Formula & System & Functional & Remark & Result \\
\hline
amorphous InGaO_x (In/Ga = 3/1) & Ga atom (bonded to 5 O; 3.72 Å from the defect) at interstitial H (charge +1; as a hydroxyl; nearest metals In at 2.7 Å, In at 2.7 Å, In at 2.8 Å, Ga at 3.1 Å and In at 3.5 Å) & LAK on r²SCAN geometries & such values missed their lab check; a learned potential made the glass & ⁷¹Ga quadrupole coupling C_Q (eQV_zz/h) 19.4 MHz \\
amorphous In-Ga-Zn oxide (In:Ga:Zn = 3:2:1) & Ga atom (bonded to 4 O; 3.59 Å from the defect) at an O vacancy (charge +2; the missing O was bonded to 2 In, 1 Ga and 1 Zn; nearest metals In at 2.3 Å, In at 2.3 Å, Ga at 2.3 Å, Zn at 2.4 Å and Ga at 3.6 Å) & r²SCAN & such values missed their lab check; a learned potential made the glass; includes a lasting rearrangement of the glass; the sign means little, as η is near 1 & ⁷¹Ga quadrupole coupling C_Q (eQV_zz/h) -16.4 MHz; electric-field-gradient (EFG) asymmetry η 0.90 \\
amorphous InGaO_x (In/Ga = 1/5) & Ga atom (bonded to 4 O; 3.49 Å from the defect) at an O vacancy holding one H (charge +1; as H on metal; the missing O was bonded to 3 Ga; nearest metals Ga at 2.0 Å, Ga at 2.1 Å, Ga at 2.2 Å, In at 3.5 Å and In at 3.7 Å) & HSE06 on r²SCAN geometries & such values missed their lab check; a learned potential made the glass & ⁷¹Ga quadrupole coupling C_Q (eQV_zz/h) 22.6 MHz \\
amorphous InGaO_x (In/Ga = 2/1) & Ga atom (bonded to 5 O; 3.19 Å from the defect) at interstitial H (charge -1; as a hydroxyl; nearest metals In at 2.4 Å, In at 2.5 Å, In at 2.5 Å, In at 2.9 Å and Ga at 3.2 Å) & LAK on r²SCAN geometries & such values missed their lab check; a learned potential made the glass; it may ionize in a larger cell; metals trap two of the electrons, and in HSE06 such forms are almost never as stable as charge +1; includes a lasting rearrangement of the glass & ⁷¹Ga quadrupole coupling C_Q (eQV_zz/h) -13.6 MHz \\
amorphous Ga$_{2}$O$_{3}$ (a-Ga$_{2}$O$_{3}$) & Ga atom (neighbours O at 1.81, 1.85, 1.91 and 1.92 Å; nearest metal Ga at 2.91 Å; 3.85 Å from the defect) at an O vacancy (charge +2; the missing O was bonded to 3 Ga; nearest metals Ga at 1.9 Å, Ga at 2.4 Å, Ga at 2.7 Å, Ga at 3.0 Å and Ga at 3.2 Å) & r²SCAN & such values missed their lab check; a learned potential made the glass & ⁷¹Ga quadrupole coupling C_Q (eQV_zz/h) 26.6 MHz; electric-field-gradient (EFG) asymmetry η 0.57 \\
amorphous InGaZnO_x (In/Ga/Zn molar ratio 1/2/1) & Ga atom (bonded to 5 O; 3.79 Å from the defect) at interstitial H (charge -1; as H on metal; nearest metals Zn at 1.6 Å, Zn at 1.8 Å, Zn at 2.9 Å, In at 3.3 Å and Ga at 3.5 Å) & HSE06 on r²SCAN geometries & such values missed their lab check; a learned potential made the glass; usually not the lowest form at this charge; includes a lasting rearrangement of the glass & ⁷¹Ga quadrupole coupling C_Q (eQV_zz/h) 34.8 MHz \\
amorphous GaZnO_x (Ga/Zn = 2/1) & Ga atom (bonded to 5 O; 3.95 Å from the defect) at an O vacancy (charge 0; the missing O was bonded to 2 Ga and 1 Zn; nearest metals Ga at 1.4 Å, Zn at 1.7 Å, Ga at 1.8 Å, Zn at 3.3 Å and Ga at 3.5 Å) & HSE06 on r²SCAN geometries & such values missed their lab check; a learned potential made the glass & ⁷¹Ga quadrupole coupling C_Q (eQV_zz/h) -8.7 MHz \\
amorphous GaZnO_x (Ga/Zn = 5/1) & Ga atom (bonded to 5 O; 2.90 Å from the defect) at an O vacancy holding two H (charge +2; as one H on metal and a hydroxyl; the missing O was bonded to 3 Ga; nearest metals Ga at 1.6 Å, Ga at 2.6 Å, Ga at 3.0 Å, Ga at 3.3 Å and Ga at 3.3 Å) & HSE06 on r²SCAN geometries & such values missed their lab check; a learned potential made the glass & ⁷¹Ga quadrupole coupling C_Q (eQV_zz/h) -17.7 MHz \\
amorphous GaZnO_x (Ga/Zn = 1/1) & Ga atom (bonded to 4 O; 2.57 Å from the defect) at an O vacancy (charge +2; the missing O was bonded to 2 Ga and 1 Zn; nearest metals Ga at 1.7 Å, Ga at 2.0 Å, Zn at 2.3 Å, Ga at 2.6 Å and Ga at 2.7 Å) & HSE06 on r²SCAN geometries & such values missed their lab check; a learned potential made the glass; the sign means little, as η is near 1 & ⁷¹Ga quadrupole coupling C_Q (eQV_zz/h) 28.7 MHz \\
amorphous GaZnO_x (Ga/Zn = 1/2) & Ga atom (bonded to 4 O at 1.80 to 1.92 Å), defect-free, melt-quenched sample 3 & r²SCAN with semicore states & such values missed their lab check; a learned potential made the glass & ⁷¹Ga quadrupole coupling C_Q (eQV_zz/h) 20.2 MHz \\
amorphous In-Ga-Zn oxide (In:Ga:Zn = 1:1:2) & Ga atom (bonded to 4 O at 1.80 to 1.88 Å), defect-free, quenched sample 8 & r²SCAN with semicore states & such values missed their lab check; a learned potential made the glass & ⁷¹Ga quadrupole coupling C_Q (eQV_zz/h) -12.8 MHz \\
amorphous InGaO_x (In/Ga = 1/2) & Ga atom (bonded to 5 O at 1.88 to 1.99 Å), defect-free, melt-quenched sample 5 & LAK on r²SCAN geometries & such values missed their lab check; a learned potential made the glass & ⁷¹Ga quadrupole coupling C_Q (eQV_zz/h) 9.3 MHz \\
amorphous InGaZnO_x (In/Ga/Zn molar ratio 1/4/1) & Ga atom (bonded to 5 O; 3.12 Å from the defect) at interstitial H (charge -1; as a hydroxyl; nearest metals Zn at 2.4 Å, Ga at 2.5 Å, Zn at 2.6 Å, Ga at 2.6 Å and In at 3.1 Å) & HSE06 on r²SCAN geometries & such values missed their lab check; a learned potential made the glass; metals trap two of the electrons, and in HSE06 such forms are almost never as stable as charge +1; includes a lasting rearrangement of the glass & ⁷¹Ga quadrupole coupling C_Q (eQV_zz/h) -13.5 MHz \\
amorphous InGaO_x (In/Ga = 1/1) & Ga atom (bonded to 4 O; 2.84 Å from the defect) at interstitial H (charge -1; as H on metal; nearest metals In at 1.7 Å, Ga at 2.7 Å, In at 2.8 Å, Ga at 2.8 Å and Ga at 3.4 Å) & HSE06 on r²SCAN geometries & such values missed their lab check; a learned potential made the glass; usually not the lowest form at this charge & ⁷¹Ga quadrupole coupling C_Q (eQV_zz/h) -13.2 MHz \\
amorphous InGaZnO_x (In/Ga/Zn molar ratio 2/3/1) & Ga atom (bonded to 5 O; 3.79 Å from the defect) at an O vacancy holding one H (charge -1; as H on metal; the missing O was bonded to 1 In, 2 Ga and 1 Zn; nearest metals In at 1.6 Å, Ga at 2.0 Å, Ga at 2.1 Å, Zn at 2.7 Å and Ga at 3.5 Å) & r²SCAN & such values missed their lab check; a learned potential made the glass; it may ionize in a larger cell; metals trap two of the electrons, and in HSE06 such forms are almost never as stable as charge +1 & ⁷¹Ga quadrupole coupling C_Q (eQV_zz/h) 10.7 MHz; electric-field-gradient (EFG) asymmetry η 0.77 \\